crystal  symmetry  system  theory  remark  result
an interstitial N2 molecule in amorphous In-Ga-Zn oxide (In:Ga:Zn = 1:2:1)  -  mean over sites beside voids  HSE06  a learned potential made the glass; not checked against measurements; a lower hop is often missed; one hop doesn't show how mobile it is  lowest single-hop migration barrier of N2 in charge state 0 2.14 eV
diamond (carbon)  -  substitutional Se dopant (SeC), net spin 1 μB at charge -1 and 0 μB at charge -2, in a metastable form at charge -1  HISS  such values missed their lab check  Franck-Condon photoionization energy for electron release from charge -2 1.26 eV; vertical photoluminescence energy for hole capture at charge -2 4.76 eV
amorphous Ga-Zn-O with Ga:Zn = 2:1  -  O atom (bonded to 1 Ga and 2 Zn; to 1 Ga and 3 Zn without the defect; 2.82 Å from the defect) at an O vacancy (charge 0; the missing O was bonded to 2 Ga and 1 Zn; nearest metals Zn at 1.5 Å, Ga at 1.6 Å, Ga at 1.8 Å, Ga at 3.1 Å and Ga at 3.3 Å)  r2SCAN  such values missed their lab check; a learned potential made the glass  C_Q(¹⁷O) 4.27 MHz; EFG asymmetry parameter η 0.03
hexagonal niobium disilicide  P6222  C40 structure, in shear on (11-20) along [0001], other stresses relaxed  PBEsol  not checked against measurements; in r2SCAN an instability sets in before the peak  shear strain (engineering) at peak stress 21 %
AlN, layered hexagonal, buckling suppressed by constraint, cation-site dopants Mg (8.33%) and Ti (8.33%)  -  clamped to the wurtzite phase's (0001) plane at -2% biaxial strain, one quasi-random Al40Mg4Ti4N48 cell  PBEsol  not checked against measurements  unit-cell parameter a 3.093 Å; c-axis lattice parameter 4.506 Å
beta-gallium(III) oxide  -  vacancy–Li complex (VO–LiGa), on the Ga site with 4 O neighbours at a mean 1.84 Å and the O site with 3 Ga neighbours at a mean 1.91 Å, net spin 1 μB at charge +1 and 0 μB at charge 0  r2SCAN + one-dimensional multiphonon theory with HSE06 coupling  other routes probably dominate; such values missed their lab check badly, and real capture can be far faster  electron trapping cross-section at 300 K, direct multiphonon mechanism, trap charge +1 before capture 1.8e-20 cm²
hexagonal lanthana  P-3m1  Zr–N complex (ZrLa–NO), charge +3, at a 4-fold site of O, C1 symmetry, local vibrational mode: the only one found about its light atoms, mainly a stretch of O-N  r2SCAN  -  proportion of the vibrational mode's kinetic energy localised on the nitrogen of the defect 0.54; mode kinetic energy fraction on O at 1.37 Å from the defect's N 0.46; vibration angle of the defect's N atom with respect to the c-axis 57 °
protolytic elimination of HF from PtF5I + HI to form PtF4I2 in the gas phase  -  -  ωB97X-D3(BJ)  -  length of the newly formed Pt–I bond in the first product 2.54 Å; Mayer bond index for the Pt-I bond formed in the first product 0.66; Pt Hirshfeld charge (first product) 0.54 e; d(H–F) of the new bond in the second product 0.93 Å; MBO(H–F) for the new bond in the second product 0.97
cubic molybdenum  Im-3m  Ge_Mo at a ⟨100⟩-type edge dislocation, Burgers vector ⟨100⟩, line along ⟨011⟩, glide plane (011), one defect per 8.9 Å of line  PBEsol  the same calculation in r2SCAN missed its lab check in other metals  defect–dislocation interaction energy, with attraction counted as positive 1.51 eV
conversion of adsorbed Rh(acac)3 into adsorbed Rh(CH3C(O)CHC(CH2)O)(acac)2 plus adsorbed H on Rh(111) covered beforehand with 11.4 Al per nm²  -  1.57 nm² cell, acac: acetylacetonate  r2SCAN+rVV10//rev-vdW-DF2  the same calculation in rev-vdW-DF2 missed its lab check on clean surfaces' barriers; the layer has a lower arrangement that the search missed; the surface itself rearranges; the search may have missed a lower arrangement of the layer; the slab's lower magnetic state isn't used  apparent activation barrier, referenced to the gas-phase reactant -3.28 eV; ΔΔE_TS (covered − clean, each vs. gas phase) -0.34 eV
S on N's site with added H near the interface of Al2O3 on GaN(0001)  -  4.1 Å into the GaN from interface 1, the Ga face, (0001), of GaN against Al2O3  HSE06  one site in one model; this method missed its lab check  isotropic 69Ga hyperfine parameter at the most spin-polarized atom in charge state +1 1845.2 MHz
amorphous oxide with a metal composition of In:Ga:Zn = 1:1:4  -  Zn atom (bonded to 3 O and 1 H; to 4 O without the defect; 1.84 Å from the defect) at an O vacancy holding two H (charge 0; as two H on metals; the missing O was bonded to 1 In, 1 Ga and 2 Zn; nearest metals Ga at 1.8 Å, Zn at 2.1 Å, In at 2.4 Å, Zn at 2.6 Å and Ga at 3.3 Å)  r2SCAN  not checked against measurements; a learned potential made the glass; with the core hole its sign may differ  ΔEB(Zn 1s, initial state) with respect to the pristine-film Zn average 0.76 eV; initial-state ΔBE(Zn 1s) vs. the same atom without the defect 0.72 eV